At the HSE06 hybrid DFT level, a (001) thin film of In<sub>2</sub>Ag<sub>6</sub>Au<sub>3</sub> (≈10-Å-thick layer with the outermost Ag substituted by Co, indices in the ordered crystal's lattice basis) shows a DOS near E<sub>F</sub> (about ±0.2 eV) of 0.231 states/eV per atom, a spin polarization near the Fermi level of 1.05 % and a maximum site-projected spin moment of 1.966 Bohr magnetons. According to vdW-DF, Hf4TeSe3H4I4 (space group R3m) (remark: doubtful: it includes the strain energy of another functional's geometry) has an enthalpy of mixing ΔH<sub>mix</sub> from the R3m end members HfTeHI and HfSeHI of 1.010 meV/atom. According to DFT (PBEsol), Co<sub>4</sub>Nb<sub>2</sub>ZrGe<sub>4</sub> (space group Immm, orthorhombic) has a formation energy from the elements of -0.55 eV/atom. At the MS-PBEl level, AlAsSiS (space group P3m1, trigonal) shows a CBM effective mass of 0.61 m_e. According to r2SCAN meta-GGA, a gold substitutional on germanium in chalcopyrite cadmium germanium diarsenide (1/8 substitution) has a unit-cell parameter a of 5.970 Å, a c-axis lattice parameter of 11.39 Å, a mean dopant–neighbour distance over the 4 closest atoms of 2.494 Å and a per-atom volume change ΔV/V<sub>0</sub> of 0.440 %. According to DFT-LDA, a (110)-oriented CuNiCoTi surface (space group P4mm, tetragonal) (8.4 Å thick layer) has a DOS near E<sub>F</sub> (about ±0.2 eV) of 0.884 states/eV per atom, a spin polarization near the Fermi level of -2.49 % and a maximum site-projected spin moment of 0.052 Bohr magnetons. According to PET-OMat-S+D3(BJ) (machine-learned potential), HfS2Br2 (space group C2/m) has a lowest q = 0 optical phonon frequency ν<sub>opt</sub> (minus sign if imaginary) of 64.84 cm-1. According to r2SCAN meta-GGA, MoZrHfSi<sub>2</sub> (space group Cmmm, orthorhombic) has a transverse wave speed c<sub>T</sub> in a polycrystalline solid of 3.701 km/s and an elastic Debye temperature θ<sub>D</sub> of 476.2 K. According to DFT (PBEsol), ordered Al<sub>0.6</sub>Ga<sub>0.4</sub>P (space group Imm2, orthorhombic) has a formation energy from the elements of -0.50 eV/atom. At the r²SCAN+SOC level, a tin substitutional on lead in PbAu<sub>2</sub>Yb<sub>2</sub> (space group P4/mbm, tetragonal) (1/6 substitution) (remark: doubtful: the average over energy may be far from the value at the Fermi level itself, and can even change the other way) shows a DOS near E<sub>F</sub> (about ±0.4 eV) of 3.853 states/eV per atom. According to HSE06 hybrid DFT, Y<sub>21</sub>Se<sub>12</sub>Cl<sub>2</sub> (space group P-3, trigonal) (distant dopant pair) has a DOS near E<sub>F</sub> (about ±0.4 eV) of 0.563 states/eV per atom. At the HSE06 hybrid DFT level, a neutral oxygen-site vacancy in SrTiO<sub>3</sub> (strontium titanium trioxide) (space group R-3c, rhombohedral) (supercell of 40 atoms) shows a theoretical maximum bandgap in the neighbourhood of the Fermi energy of 2.063 eV, a theoretical HOMO-LUMO energy gap ΔE<sub>HL</sub> of 0.000 eV and a maximum site-projected spin moment of 0.163 Bohr magnetons. In experiments on undoped SrTiO3 (Pm-3m), the band gap is 3.2 eV (bulk).